CsBeAs (space group C2/m) by PBEsol => lowest optical phonon at the zone centre (negative if imaginary) 37.63 cm⁻¹, mean electronic relative permittivity 6.361, long-wavelength refractive index (mean over directions) 2.522
CsI2 (space group C2/m) by r2SCAN => static dielectric constant 11.2
TiSi2C3 (space group P63mc), uniaxially strained by +1% along [0001] by r2SCAN (remark: without LO-TO splitting) => highest zone-center phonon 860 cm-1
Hf2SnS2Se4 (space group P3m1) by PET-OMAD-S+D3(BJ) (machine-learned potential) => volume 22.2 Å³/atom
Zr2SnPtS8 (space group P3m1) by r2SCAN+D3(BJ) => lowest optical phonon at the zone centre (negative if imaginary) 20.05 cm⁻¹
LiAgSc2S4 (space group I-4) by PBEsol => formation energy -1.37 eV/atom
Cs2HgSe2 (space group I4/mmm) by PBEsol => lowest optical phonon at the zone centre (negative if imaginary) 12.35 cm⁻¹, mean electronic relative permittivity 3.543, mean lattice thermal conductivity at 300 K 0.760 W/(m K), lattice thermal conductivity across the c axis at 300 K 0.819 W/(m K), lattice thermal conductivity along the c axis at 300 K 0.644 W/(m K), mean lattice thermal conductivity at 300 K with a single isotope of each element 0.760 W/(m K)
Sn2TeSe6 (space group P-31m) by r2SCAN+D3(BJ) => formation energy -0.29 eV/atom
CaFe2S4 (space group I4/m) by SevenNet-l3i5 (machine-learned potential) => formation energy -0.74 eV/atom
tantalum monohydride (space group Cccm) by SCAN => density of states within about 0.2 eV of the Fermi level 0.221 states/eV per atom, mean Fermi velocity 6.896 10⁵ m/s
Mg2HgZn5S8 (space group P3m1) by r2SCAN => hole mass (harmonic mean over directions) 0.595 m_e
Al3GaSb2Bi2 (space group Fmm2), under uniaxial strain of -3% in the [010] direction, other dimensions fixed by r2SCAN => energy relative to the unstrained cell 8.546 meV/atom, uniaxial stress, positive in tension -3.052 GPa
RuRhGa2 (space group P4/mmm) by rSCAN (remark: doubtful: it includes the strain energy of another functional's geometry) => formation energy -0.62 eV/atom
CdZn5STe4Se (space group Cm) by PBEsol => volume 26.3 Å³/atom
B4 magnesium sulfide by r2SCAN => density 2.073 g/cm³, mean distance to the nearest neighbour 2.446 Å, lattice constant a 4.022 Å, lattice constant c 6.446 Å, mean distance from S to its 4 nearest neighbours 2.448 Å [observed: MgS (cubic, Fm-3m): density = 2.68 g/cm³ (theoretical density)]
V2MoIr (space group P4/mmm) by r2SCAN => density 11.62 g/cm³, mean distance to the nearest neighbour 2.625 Å, lattice constant a 4.265 Å, lattice constant c 3.063 Å, mean distance from the Ir site to its 8 nearest neighbours 2.625 Å